Simulation summary

SiO* + * → O* + Si* on Al-terminated Al3Ti(110), with * a surface site was studied in rev-vdW-DF2 (remark: not checked against measurements), where its reaction energy relative to isolated adsorbed species, without coadsorbate interactions equals -0.85 eV.
the reaction SiH2F2* → SiHF2* + H* on Mo(321) was studied in rev-vdW-DF2 (remark: not checked against measurements), where its reaction energy relative to isolated adsorbed species, without coadsorbate interactions equals -0.84 eV.
Within optB88-vdW//rev-vdW-DF2, the dissociation step *Ni(PF3)3 → *Ni(PF3)2 + *PF3 on the (110) facet of NiAl terminated by both Al and Ni (remark: this method puts whole depositions too far uphill) is found to have a reaction energy relative to isolated adsorbed species, without coadsorbate interactions of -0.29 eV.
Within RPBE//rev-vdW-DF2, the reaction dmap* + CH3OH* → Hdmap* + CH3O* on Ni(111) (Hdmap: 1-dimethylamino-2-propanol, dmap: 1-dimethylamino-2-propoxide) (remark: not checked against measurements) is found to have a reaction energy relative to isolated adsorbed species, without coadsorbate interactions of 0.13 eV.
The reaction [C6H13S]* + HfCl4 → Cl* + [C6H13S]HfCl3 at a full inhibitor layer of hexanethiol (bound by HexSH + OH* → C6H13S* + H2O; 4.2 per nm²), less one molecule per cell, on OH-terminated amorphous HfO2 (6.7 OH nm⁻²) (A = 1.19 nm² per cell) was studied in HSE06-D3(BJ)//r2SCAN+rVV10 (remark: not checked against measurements; one patch of a glass that a learned potential made; the separated products may be too high), where its energy of the separated products relative to the separated reactants equals 0.30 eV.
SiH(ads) → H(ads) + Si(ads) over Rh(111) at 7.0 nm⁻² SiCl precoverage (in-plane cell area 1.01 nm²) was studied in optB88-vdW//rev-vdW-DF2 (remark: not checked against measurements), where its reaction energy relative to isolated adsorbed species, without coadsorbate interactions equals 0.13 eV.
The etch step F2(g) → F (on a further Si and a further Si) + F (on the site's own Si), with the surface's Si-Si parted (the first reaction of F2 near the Si-Si dimer bond of (*Si)2(*SiH)SiH) on mono-H-terminated Si(100)-(2×1) (one H bonded to each dimer atom) (surface area of 1.18 nm² per cell) was studied in r2SCAN+rVV10 (remark: not checked against measurements), where its reaction energy relative to the separated reactants equals -5.95 eV.
the reaction CH3O* → HCHO* + H* on Al/Rh-terminated RhAl(110) was studied in rev-vdW-DF2 (remark: not checked against measurements), where its reaction energy relative to isolated adsorbed species, without coadsorbate interactions equals 0.35 eV.
CH2CC(O)CHCCC* → CHCC(O)CHCCC* + H* on Ir(211) was studied in optB88-vdW//rev-vdW-DF2 (remark: not checked against measurements), where its reaction energy relative to isolated adsorbed species, without coadsorbate interactions equals -0.17 eV.
The etch step *RuO2 + *Cl → RuO2Cl(g) (the Ru is an adatom, and takes Cl from the terrace) on Ru(0001) whose terrace holds 4.0 Cl atoms per nm² (surface area of 1.01 nm² per cell) was studied in RPBE//r2SCAN+rVV10 (remark: not checked against measurements; the open-shell product is less sure), where its E_rxn to the isolated products equals 3.04 eV, its energy of the desorbed gaseous product relative to its adsorbed state equals 2.78 eV and its E_des (from the most stable adsorbed form found) equals 2.85 eV.
The reaction [C6H5N]H* + HfCl4 → [C6H5N]HfCl3* + HCl at a full inhibitor layer of aniline (bound by aniline + OH* → C6H6N* + H2O; 2.3 per nm²), less one molecule per cell, on hydroxylated monoclinic ZrO2 (-111) surface with a bridging OH density of 4.5 nm⁻² (A = 1.33 nm² per cell) was studied in optB88-vdW//r2SCAN+rVV10 (remark: not checked against measurements), where its energy of the separated products relative to the separated reactants equals -1.24 eV.
Within rev-vdW-DF2, splitting of chemisorbed SiFI into adsorbed SiF and an iodine adatom on Si-terminated MoSi2(112) with the tetragonal structure (remark: not checked against measurements; the surface itself rearranges) is found to have a reaction energy relative to isolated adsorbed species, without coadsorbate interactions of -0.23 eV.
SiHF2(ads) → SiHF(ads) + F(ads) on Si-terminated IrSi(011) (axes b < a < c) was studied in r2SCAN+rVV10//rev-vdW-DF2 (remark: not checked against measurements), where its reaction energy relative to isolated adsorbed species, without coadsorbate interactions equals -0.27 eV.
the reaction CH2CH* → CH2C* + H* on Si-terminated ZrSi2(021) (axes c < a < b) was studied in optB88-vdW//rev-vdW-DF2 (remark: not checked against measurements), where its reaction energy relative to isolated adsorbed species, without coadsorbate interactions equals 0.30 eV.
The reaction [C5H7O2]* + Hf(MeCp)2Me(OMe) → Me* + [C5H7O2]Hf(MeCp)2(OMe)* (Hf(MeCp)2Me(OMe) = methoxo(methyl)bis(methylcyclopentadienyl)hafnium) at a full inhibitor layer of acetylacetone (enol) (bound by Hacac → C5H7O2* + ½ H2; 2.7 per nm²) on clean (111) surface of copper (A = 1.48 nm² per cell) was studied in r2SCAN+rVV10 (remark: not checked against measurements; a product has no bond to the surface, and might desorb), where its reaction energy with the products still adsorbed, referenced to the separated reactants equals -1.48 eV.
Within RPBE//rev-vdW-DF2, SiI3OH(ads) → SiI3(ads) + OH(ads) on Mo3Si(110) with Si termination (remark: not checked against measurements) is found to have a reaction energy relative to isolated adsorbed species, without coadsorbate interactions of -0.24 eV.
The reaction Hf(NMe2)4 → C8H23HfN4* + H* (by C-H scission; Hf(NMe2)4 = tetrakis(dimethylamido)hafnium) at a full inhibitor layer of acetylacetone (enol) (bound by Hacac → C5H7O2* + ½ H2; 2.7 per nm²) on bare Co(0001) (1.47 nm² cell) was studied in optB88-vdW//r2SCAN+rVV10 (remark: not checked against measurements; a product has no bond to the surface, and might desorb; the inhibitors move aside, over an unknown barrier), where its reaction energy with the products still adsorbed, referenced to the separated reactants equals 0.25 eV.
Within r2SCAN+rVV10, the reaction O-H* + SiH3Me → O-SiH2Me* + H2 (SiH3Me = methylsilane) on a-Si2N2O (NH2: 1.7 nm⁻², OH: 3.4 nm⁻², NH: 3.4 nm⁻²) (A = 1.18 nm² per cell) (remark: not checked against measurements; its edge-sharing tetrahedra may be unusually reactive; one patch of a glass that a learned potential made; the gaseous product is hardly bound there; the slab has a lower form) is found to have a reaction energy with the products still adsorbed, referenced to the separated reactants of -1.07 eV.
Within rev-vdW-DF2//r2SCAN+rVV10, the reaction [C6H4N3]* + HfCp(NMe2)3 → NMe2* + [C6H4N3]Hf(C5H5)(NMe2)2 (HfCp(NMe2)3 = (cyclopentadienyl)tris(dimethylamido)hafnium) at a full inhibitor layer of benzotriazole (bound by benzotriazole + OH* → C6H4N3* + H2O; 2.1 per nm²) on OH-terminated amorphous SiO2 (4.1 OH nm⁻²) (A = 1.45 nm² per cell) (remark: not checked against measurements; one patch of a glass that a learned potential made; the separated products may be too high; the slab has a lower form) is found to have an energy of the separated products relative to the separated reactants of -0.44 eV.
Within rev-vdW-DF2//r2SCAN+rVV10, the reaction O-H* + HfCl4 → O-HfCl3* + HCl at a full inhibitor layer of butanethiol (bound by BuSH + OH* → C4H9S* + H2O; 3.1 per nm²) on OH-terminated amorphous Ta2O5 (4.7 OH nm⁻²) (A = 1.27 nm² per cell) (remark: not checked against measurements; one patch of a glass that a learned potential made; the slab has a lower form) is found to have an energy of the separated products relative to the separated reactants of -0.52 eV.
Within ωB97M-V//r2SCAN+rVV10, the reaction N-H* + Hf(NO3)4 → N-Hf(NO3)3* + HNO3 at a full inhibitor layer of acetylacetone (enol) (bound by Hacac + NH2* → C5H7O2* + NH3; 3.4 per nm²), less one molecule per cell, on a-Si3N4 with 4.3 NH2/nm² and 4.3 NH/nm² (A = 1.16 nm² per cell) (remark: not checked against measurements; its edge-sharing tetrahedra may be unusually reactive; one patch of a glass that a learned potential made; the slab has a lower form) is found to have an energy of the separated products relative to the separated reactants of 0.66 eV.
CH3F(ad) → CH3(ad) + F(ad) on β-Mo2N(001) (Mo/N-terminated) was studied in optB88-vdW//rev-vdW-DF2 (remark: not checked against measurements), where its reaction energy relative to isolated adsorbed species, without coadsorbate interactions equals -1.88 eV.
Within r2SCAN+rVV10, the reaction Mo(NMe2)4 → C8H23MoN4* + H* (by C-H scission, on the surface's metal atoms; Mo(NMe2)4 = tetrakis(dimethylamido)molybdenum) at a full inhibitor layer of bis(dimethylamino)dimethylsilane (bound by SiMe2(NMe2)2 → SiC4H12N* + C2H6N*; 1.1 per nm²) on clean TiN(100) (A = 1.78 nm² per cell) (remark: not checked against measurements; its electronic state is in doubt; other bonds change too) is found to have a reaction energy with the products still adsorbed, referenced to the separated reactants of -0.12 eV.
the reaction W(C6H6)* → W(cyclo[CCHCHCHCHCH])* + H* on Si-terminated tetragonal WSi2(112) was studied in r2SCAN+rVV10//rev-vdW-DF2 (remark: this method puts whole depositions too far uphill), where its reaction energy relative to isolated adsorbed species, without coadsorbate interactions equals -0.38 eV.
CH2NH2_ad → CHNH2_ad + H_ad on δ-Ni2Si (100) (Ni-terminated, axes b < a < c) was studied in r2SCAN+rVV10//rev-vdW-DF2 (remark: not checked against measurements), where its reaction energy relative to isolated adsorbed species, without coadsorbate interactions equals 0.34 eV.
Within optB88-vdW//r2SCAN+rVV10, the reaction [C5H7O2]* + Hf(NMe2)4 → NMe2* + [C5H7O2]Hf(NMe2)3* (Hf(NMe2)4 = tetrakis(dimethylamido)hafnium) at a full inhibitor layer of acetylacetone (enol) (bound by Hacac → C5H7O2* + H*; 2.6 per nm²) on bare C54-TiSi2(001) (1.57 nm² cell) (remark: not checked against measurements; other bonds change too; the slab has a lower form) is found to have a reaction energy with the products still adsorbed, referenced to the separated reactants of 0.17 eV.
Within PBE0-D3(BJ) on r2SCAN+rVV10 geometries, the reaction Si-C + H2 → Si-H + H-C of one molecule with one Si-C bond in hydrogenated amorphous silicon carbide (SiC:H) with 42% H (modelled as Si40C44H60) (at one 1.97 Å bond picked for a low transition state, with the attacked Si bonded to 3 C and 1 Si, and the leaving C to 2 H and 2 Si at angles of 103°, 110° and 130° to the bond) (remark: the same calculation in r2SCAN+rVV10 missed its lab check on reaction energies; the glass is a bond-switching model) is found to have an E(product) − E(empty glass) − E(free molecule) of -0.52 eV.
The reaction [C4H7O]* + Ru(tmm)(CO)3 → [C4H7O]Ru(tmm)(CO)2* + CO (Ru(tmm)(CO)3 = tricarbonyl(trimethylenemethane)ruthenium) at a full inhibitor layer of butanal (bound by butanal → C4H7O* + ½ H2; 4.0 per nm²), less one molecule per cell, on bare W(110) (1.48 nm² cell) was studied in optB88-vdW//r2SCAN+rVV10 (remark: not checked against measurements), where its reaction energy with the products still adsorbed, referenced to the separated reactants equals -0.64 eV and its energy of the separated products relative to the separated reactants equals 0.57 eV.
Within rev-vdW-DF2, the surface reaction AlH3I* + TiI3* → TiHI3* + AlH2I* on the Al-terminated γ-TiAl(110) surface (remark: this method puts whole depositions too far uphill; a bond is so stretched that an adsorbate may be little more than its pieces) is found to have a reaction energy relative to isolated adsorbed species, without coadsorbate interactions of -0.21 eV.
the reaction AlH2(acac)* → AlH(acac)* + H* on Al-terminated RuAl(100) (acac: acetylacetonate) was studied in optB88-vdW//rev-vdW-DF2 (remark: this method puts whole depositions too far uphill), where its reaction energy relative to isolated adsorbed species, without coadsorbate interactions equals 0.19 eV.
Within rev-vdW-DF2, the dissociation step *Ir(C2H4)F5 → *IrF5 + *C2H4 on the (110) facet of IrAl terminated by both Al and Ir (remark: this method puts whole depositions too far uphill) is found to have a reaction energy relative to isolated adsorbed species, without coadsorbate interactions of -1.17 eV.
the dissociation of NH3* into NH2* and H* on N-terminated ε-TaN(10-11) was studied in optB88-vdW//rev-vdW-DF2 (remark: not checked against measurements), where its reaction energy relative to isolated adsorbed species, without coadsorbate interactions equals -1.26 eV.